Calculated properties

compound  symmetry  functional  result
K3Sc3ZrSe8  R-3m  r²SCAN+rVV10  density of states effective mass for electrons 0.86 m_0; electron effective density of states (Nc) at 300 K 2e+19 cm⁻³; E_CB2 − E_CB1 0.08 eV; hole mass 0.56 m_0; hole DOS effective mass 1.4 m_0; effective density of states for holes at T = 300 K 4.2e+19 cm⁻³
TlAmBr3  Cmcm  r²SCAN+rVV10  density of states effective mass for electrons 0.25 m_0; electron effective density of states (Nc) at 300 K 3.1e+18 cm⁻³; energy distance to the next-lowest conduction band with the same spin orientation 0.54 eV; energy of the opposite-spin conduction band minimum above the CBM 0.34 eV; hole mass 4.7 m_0; hole DOS effective mass 9.1 m_0
TlI-type AgCl  -  r²SCAN  density of states effective mass for electrons 0.28 m_0; electron effective density of states (Nc) at 300 K 3.8e+18 cm⁻³; E_CB2 − E_CB1 2.55 eV; hole mass 0.95 m_0; hole DOS effective mass 2.7 m_0; effective density of states for holes at T = 300 K 1.1e+20 cm⁻³
Cs4Na2BiP  P-6m2  r²SCAN+rVV10  density of states effective mass for electrons 0.18 m_0; electron effective density of states (Nc) at 300 K 1.8e+18 cm⁻³; E_CB2 − E_CB1 1.39 eV; hole mass 3.8 m_0; hole DOS effective mass 7.0 m_0; effective density of states for holes at T = 300 K 4.6e+20 cm⁻³